First-principles data

| Compound | Case | Functional | Remark | ¹⁴N Fermi contact hyperfine constant [MHz] | Dipolar hyperfine coupling T of ¹⁴N (A∥ = A_iso + 2T) [MHz] | ¹⁴N quadrupole coupling constant e²qQ/h [MHz] | net spin within the atom's Voronoi cell [electrons] |
|---|---|---|---|---|---|---|---|
| beta-silicon nitride | C_Si–V_Si pair, charge 0, spin 1, about C1 symmetry, nucleus: N with 1 N at 1.37 Å and 2 Si at 1.84 to 1.85 Å, 3.71 Å from the atom with the most spin | DD-PBE0 on HSE06 geometries | the ground state is unsure | 15.5 | 11.2 | 3.79 | 0.410 |